formula, space group, method, plasma frequency [eV], rms Fermi velocity [×10⁵ m/s], resistivity times mean free path [×10⁻¹⁶ Ω m²], lowest plasma frequency [eV], highest plasma frequency [eV], resistivity times mean free path along best axis [×10⁻¹⁶ Ω m²]
CaMnAs₂, P4/nmm, r²SCAN, 4.43, 8.93, 33.3, 0.18, 5.42, 22.3
Ca12Au5N2, C2/m, r²SCAN, 2.01, 3.50, 44.7, 1.54, 2.50, 30.0
MgZrSb, P4/nmm, r²SCAN, 2.97, 5.86, 33.3, 0.80, 3.60, 22.8
Y₂NS, P6₃/mmc, r²SCAN, 3.90, 5.25, 17.7, 2.09, 4.55, 13.1
Y₅S₇, C2/m, r²SCAN, 2.14, 5.86, 64.2, 0.94, 3.26, 28.7
BaPd₅Au₇, Imm2, r²SCAN, 3.83, 5.02, 18.4, 3.55, 3.97, 16.0
CaGa₂Al, Pnma, r²SCAN, 3.43, 6.04, 27.5, 1.90, 5.25, 12.6
La4Ir4Ge3, C2/c, r²SCAN, 1.77, 2.94, 49.4, 1.70, 1.91, 45.4
La₂Pt₃Ga, Fmmm, r²SCAN, 2.88, 3.61, 23.0, 2.47, 3.15, 20.9
RuBiAsO, P4/nmm, r²SCAN, 2.81, 4.09, 29.0, 1.40, 3.30, 21.1
Ta₄CoNi, P4/mcc, r²SCAN, 3.35, 2.56, 12.5, 3.19, 3.66, 10.5
YPdSn₂, P4/nmm, r²SCAN, 5.23, 7.27, 13.8, 4.12, 5.70, 11.8